DFT results

## RhNb (Pmma), Cr atom occupying a Nb lattice site (site 1 of 2), 1-in-12 replacement
GGA-PBEsol results
substitution energy E_sub: 0.82 eV

## Ga2V3N (P4_132), B atom occupying a N lattice site, 1-in-4 replacement
LDA results
remark: doubtful: it includes the strain energy of another functional's geometry
substitution energy E_sub: 2.52 eV

## Ga4FeSr (Pmma), Si atom occupying a Ga lattice site (4-fold site), 1-in-16 replacement
r²SCAN+rVV10 results
remark: doubtful: it includes the strain energy of another functional's geometry
substitution energy E_sub: 0.01 eV

## W2GeSi3 (P21/m), Sb substituting for Ge, 1 in 4
r²SCAN results
substitution energy E_sub: 1.84 eV

## Sn6Rh4La (I-42m), Pb atom occupying a Sn lattice site (site 1 of 2), 1-in-18 replacement
GGA-PBEsol results
substitution energy E_sub: 0.80 eV

## orthorhombic GeS, Sb atom occupying a Ge lattice site, 1-in-16 replacement
optB86b-vdW results
remark: doubtful: it includes the strain energy of another functional's geometry
substitution energy E_sub: 0.80 eV

## InSc2YN4 (Cmmm), Cd atom occupying an In lattice site, 1-in-6 replacement
HSE results
substitution energy E_sub: 2.28 eV

## GaIn5As4Sb2 (P3m1), Sn atom occupying an As lattice site (site 1 of 4), 1-in-12 replacement
r²SCAN results
substitution energy E_sub: 1.35 eV

## SnPtSe4 (P-3m1), Sb substituting for Sn, 1 in 4
r²SCAN+rVV10 results
substitution energy E_sub: 0.85 eV

## Nb3S (C2), Ta substituting for Nb (4-fold site), 1 in 24
PET-MAD-S 1.6 (machine-learned potential) results
substitution energy E_sub: 0.42 eV

## Nb2Ti2ZrN5 (I4mm), As atom occupying a N lattice site (next to 5 Ti and 1 Zr), 1-in-25 replacement
MACE-MPA-0 (machine-learned potential) results
substitution energy E_sub: 3.12 eV

## Nb2TaN3 (Imm2), vanadium atom occupying a Nb lattice site (site 2 of 2), 1-in-8 replacement
GGA-PBEsol results
substitution energy E_sub: 0.31 eV

## IrTa (Pmma), Mo atom occupying a Ta lattice site (site 2 of 2), 1-in-12 replacement
GGA-PBEsol results
substitution energy E_sub: 0.40 eV

## TiBaAs2O8 (C2/m), Ge atom occupying an As lattice site, 1-in-8 replacement
GGA-PBEsol results
remark: doubtful: two programs disagree under PBEsol
substitution energy E_sub: 1.16 eV

## orthorhombic MnKF3 (Pnma), Fe atom occupying a Mn lattice site, 1-in-8 replacement
HSE results
remark: not the ground state
substitution energy E_sub: 0.96 eV

## Cu2B2S3Se (C2), Te substituting for S (site 2 of 2), 1 in 12
r²SCAN results
substitution energy E_sub: 1.74 eV

## PtS (P4_2/m), Mo atom occupying a Pt lattice site (site 3 of 3), 1-in-16 replacement
HSE results
remark: doubtful: it includes the strain energy of another functional's geometry
substitution energy E_sub: 1.21 eV

## CdO (P3m1), In atom occupying a Cd lattice site (site 2 of 6), 1-in-24 replacement
GGA-PBEsol results
remark: doubtful
substitution energy E_sub: -1.32 eV

## SnZnCu2S4 (I-42m), Pb atom occupying a Cu lattice site, 1-in-10 replacement
r²SCAN results
substitution energy E_sub: 1.71 eV

## AgYSSe (P2_1), As atom occupying a Se lattice site, 1-in-8 replacement
r²SCAN-L results
remark: doubtful: it includes the strain energy of another functional's geometry
substitution energy E_sub: 2.14 eV

## NbTi4HfN6 (P4/mmm), Zr atom occupying a Ti lattice site (site 2 of 2), 1-in-16 replacement
r²SCAN results
remark: doubtful: it includes the strain energy of another functional's geometry
substitution energy E_sub: 0.20 eV

## TaNbCo (Fmmm), Zn substituting for Co, 1 in 12
BEEF-vdW results
substitution energy E_sub: 1.11 eV

## Ga4BAs5 (I-4), Se atom occupying an As lattice site (next to 4 Ga), 1-in-15 replacement
HSE results
remark: doubtful: it includes the strain energy of another functional's geometry
substitution energy E_sub: 1.00 eV

## MoZrSeTe3 (P3m1), P atom occupying a Te lattice site (site 3 of 3), 1-in-12 replacement
r²SCAN+rVV10 results
substitution energy E_sub: 1.10 eV

## KHS (Cmcm), Sb atom occupying a S lattice site, 1-in-8 replacement
HSE results
substitution energy E_sub: 3.04 eV

## SnAl3Ga2Sr5 (P-6m2), Zn atom occupying a Ga lattice site, 1-in-6 replacement
GGA-PBEsol results
substitution energy E_sub: 0.61 eV

## Sr2Rh2GeSi (P4mm), Ca substituting for Sr (next to 4 Rh and 4 Si), 1 in 8
GGA-PBEsol results
substitution energy E_sub: -0.06 eV

## Ga3In5Se4S4 (P1), Br atom occupying a Se lattice site (site 2 of 4), 1-in-8 replacement
rVV10 results
remark: doubtful
substitution energy E_sub: 0.40 eV

## hexagonal WC, Lu atom occupying a W lattice site, 1-in-18 replacement
rev-vdW-DF2 results
remark: doubtful: it includes the strain energy of another functional's geometry
substitution energy E_sub: 2.84 eV

## ZnHg3MgTe5 (Cm), I atom occupying a Te lattice site (site 3 of 5), 1-in-15 replacement
LDA results
remark: doubtful: it includes the strain energy of another functional's geometry
substitution energy E_sub: 0.34 eV

## anti-CdI2-type Ta2C, Ce atom occupying a Ta lattice site, 1-in-18 replacement
r²SCAN results
substitution energy E_sub: 3.30 eV

## CsHSe (R3m), Sb atom occupying a Se lattice site, 1-in-16 replacement
MACE-MPA-0+D3(BJ) (machine-learned potential) results
substitution energy E_sub: 2.25 eV